DFT results

Task: estimate the PBE result for HfGeSi₂O₈ in Pmmm, orthorhombic (remark: doubtful: it includes the strain energy of another functional's geometry).
Answer: E_form -2.39 eV/atom